First-principles data

Crystal, Symmetry, System, Functional, Remark, Result
SiS2, No. 43, -, r2SCAN+rVV10, -, calculated electronic band gap 3.43 eV
AgCu3I4, P-43m, -, r2SCAN, -, shear modulus G 11 GPa; elastic modulus (E) 31 GPa
MgPTe3, R-3, interstitial H, "r2SCAN+rVV10, against HSE06's band edges", -, position of the defect's donor level below E_CBM 0.98 eV; defect acceptor level above the valence band edge 0.81 eV; energy separation between the deepest defect level and the nearest band edge 0.81 eV; formation energy of H_i⁺ at the VBM relative to H2 gas 0.81 eV
BiCdO2Br, No. 99, -, r2SCAN+rVV10, -, ρ 6.82 g cm⁻³; energy above the convex hull of competing phases 29 meV atom⁻¹; atomization energy per atom 3.49 eV atom⁻¹
V2O3(SO4)2, P21/c, -, r2SCAN, -, formation energy -1.86 eV atom⁻¹
MoGeSi, No. 63, (001)-oriented surface, r2SCAN, "on (001), next to Mo", dissociation barrier of adsorbed H2 (r2SCAN) 0.25 eV; r²SCAN transition state energy for dissociative chemisorption of H2 -0.36 eV
Zr36Cd15In3N19, P3m1, -, r2SCAN, -, formation energy -1.10 eV atom⁻¹
KSn2I4Br, Cmcm, -, HSE06, -, calculated electronic band gap 1.87 eV
PbHgS2, Fd-3m, -, r2SCAN+rVV10, -, ρ 8.42 g cm⁻³; atomization energy per atom 2.87 eV atom⁻¹
Al2O3, No. 74, -, HSE06, -, total magnetic moment per atom 0.00 μ_B/atom
Ce7Y2Pt2Pa2O24, No. 71, "(123)-oriented surface, on: cation", r2SCAN+U, -, cation-site NH3 adsorption energy -2.37 eV
Sc2Ni2Sn, No. 127, -, r2SCAN, -, bulk modulus B 112 GPa
Zn4AlAsS4, No. 82, -, HSE06, -, calculated electronic band gap 2.87 eV
montroydite (HgO), -, interstitial H atom (H_i), "the study of a defect (r2SCAN+rVV10, against HSE06's band edges)", -, defect formation energy of interstitial hydrogen in the +1 charge state for EF at the top of the valence band -1.14 eV; ΔHf of the defect at EF = E_VBM + Eg/2 in its most favorable growth limit 0.50 eV
MgAu2SnO4, No. 10, -, HSE06, -, calculated direct band gap 1.34 eV; calculated band gap including spin-orbit coupling 1.18 eV; ρ 9.29 g cm⁻³; energy above the convex hull of competing phases 35 meV atom⁻¹
KBaAlMoO6, F-43m, -, r2SCAN, -, mean atomic volume 11.9 A^3/atom